Computed values

Within PBEsol+DMFT, NiCu5Al4 in P3m1 is found to have a calculated band gap of 0.00 eV.

Within SCAN, Sn4B2TeSe in P-6m2 is found to have a N(E) within ~0.2 eV of EF of 0.324 states/eV per atom.

Within GAM, AgHg2InSe4 in Ama2 is found to have a relative energy E_rel (reference: I-42m ordering) of 6.984 meV per atom.

CsZnInCl6 in P312 was studied in optPBE-vdW (remark: without LO-TO splitting), where its highest phonon wavenumber at q = 0 (without LO–TO splitting) equals 261 cm^-1.

Within r2SCAN meta-GGA, LaFePdSb2 in P4/nmm is found to have an atomic volume of 21.2 Å^3/atom.

ScHfIrCo in F-43m was studied in DFT (PBEsol), where its atomic volume equals 15.9 Å^3/atom.

Within HISS, ScMnF5 in C2/c (remark: doubtful) is found to have a mh* (harmonic average over directions) of 2.247 m0.

Within r²SCAN+D3(BJ), SnPtO4 in Cmmm is found to have a formation energy from the elements of -1.25 eV atom⁻¹.

PdGeSe4 in P2/m (+3% biaxial strain in the (100) plane) was studied in rev-vdW-DF2, where its atomic volume equals 22.8 Å^3/atom.

YPt2Ge2 in I4/mmm was studied in HSE06 hybrid DFT, where its N(E) within ~0.4 eV of EF equals 0.414 states/eV per atom.

LiAg3HfTe4 in P-43m was studied in DFT (PBEsol), where its density ρ equals 6.500 g/cm³, its average nearest-neighbor distance equals 2.753 Å, its unit cell dimension a equals 6.386 Å and its ⟨dNN⟩ (Li site, 4-fold coordination) equals 2.787 Å.

Within r2SCAN meta-GGA, Zn2LaBiO6 in R-3 (+5.4% shear strain between [11-20] and [1-100]) is found to have an electron band mass of 0.49 m0.

Within DFT (PBEsol), CuWO3F2 in P21/m (at 4 GPa) is found to have a calculated band gap of 0.59 eV.

Within DFT (PBEsol), Rb2CaPbBr6 in Fm-3m is found to have an electron band mass of 0.41 m0.

KLaZr2O6 in P4/mmm was studied in HSE06 hybrid DFT, where its calculated Eg^dir equals 4.825 eV.

Within MACE-MPA-0 (machine-learned potential), Sr2BiSbO6 in R-3 is found to have a second-order elastic constant C44 of 36.23 GPa, a Poisson's ratio (Hill) of 0.337, a longitudinal wave velocity of the polycrystalline aggregate of 5.167 km s⁻¹, a shear sound speed (polycrystalline) of 2.563 km s⁻¹ and an elastic Debye temperature θD of 344.9 K.

CaPd5AlGa in Cmcm was studied in DFT-LDA, where its N(E) within ~0.4 eV of EF equals 0.345 states/eV per atom.

Within HSEsol, Sr3MoSe6 in C2/m (remark: doubtful: a missing or small moment may come from starting with too little spin, or none) is found to have a calculated band gap of 0.00 eV.

Within HSE06 hybrid DFT, Cu in Im-3m (at 2 GPa) is found to have a N(E) within ~0.2 eV of EF of 0.244 states/eV per atom, a mean magnitude of the group velocity on the Fermi surface of 13.99 10⁵ m/s, a second-order elastic constant C11 of 129.8 GPa, a second-order elastic constant C12 of 139.3 GPa and a second-order elastic constant C44 of 94.28 GPa.

TiVIr6 in P-6m2 was studied in SevenNet-0 (machine-learned potential), where its formation energy from the elements equals -0.60 eV atom⁻¹.

Within HSE06 hybrid DFT, Mg5Sc3 in I4/mmm is found to have a formation energy from the elements of -0.03 eV atom⁻¹.

KGaSnS4 in I-4 was studied in SevenNet-l3i5 (machine-learned potential), where its formation energy from the elements equals -0.75 eV atom⁻¹.

Within MACE-MPA-0 (machine-learned potential), Co2NiCu2Al5 in Cm is found to have a formation energy from the elements of -0.39 eV atom⁻¹.

C22H25Br2NO2S2Sn in P-1 was studied in rVV10, where its formation energy from the elements equals -0.14 eV atom⁻¹.

Ca3Ag4In2 in C2/m (-2.4% uniaxial strain along [100]) was studied in r2SCAN meta-GGA, where its unit cell dimension a equals 11.02 Å, its lattice parameter b equals 4.819 Å, its lattice constant c equals 9.094 Å, its density ρ equals 5.902 g/cm³, its average nearest-neighbor distance equals 2.913 Å and its distance from calcium to the closest atom in its first coordination shell equals 3.140 Å.

Sc4ZrO in C2/c (+3% uniaxial strain along [100]) was studied in r2SCAN meta-GGA, where its N(E) within ~0.4 eV of EF equals 1.083 states/eV per atom, its strain energy per atom equals 6.634 meV per atom and its σ_uniaxial (tensile > 0) equals 3.531 GPa.

Na2InGaS4 in Amm2 was studied in DFT (PBEsol) (remark: doubtful), where its mh* (harmonic average over directions) equals 1.577 m0.

Within rev-vdW-DF2, CuZrF6 in P-3 is found to have a calculated band gap of 0.00 eV.

FeGaSn in Pmmm was studied in MACE-MPA-0 (machine-learned potential) (remark: not the ground state), where its atomic volume equals 17.7 Å^3/atom.

Sr6TaO8 in Fm-3m (-3% biaxial strain in the (001) plane, other dimensions held) was studied in DFT (PBEsol), where its N(E) within ~0.4 eV of EF equals 0.292 states/eV per atom, its strain energy per atom equals 20.85 meV per atom and its average in-plane normal stress (+ tensile, − compressive) equals -6.996 GPa.

Measurements on GeS2 (phase not stated) find a formation enthalpy of -125.4 kJ/mol, or -0.4332 eV/atom (298 K). GeS2 in P3121 was studied in HSE06+D3(BJ) (remark: doubtful: it includes the strain energy of another functional's geometry), where its formation energy from the elements equals -0.40 eV atom⁻¹.

Hf3Zr3CoBi2 in P-62m (-0.5% biaxial strain in the (0001) plane) was studied in r2SCAN meta-GGA, where its N(E) within ~0.2 eV of EF equals 0.698 states/eV per atom, its strain energy per atom equals 0.740 meV per atom and its average in-plane normal stress (+ tensile, − compressive) equals -1.053 GPa.